C₁₃H₁₃N₅S [P1̄, No. 2]
functional: r2SCAN+rVV10
average electron effective mass: 25.00 m_e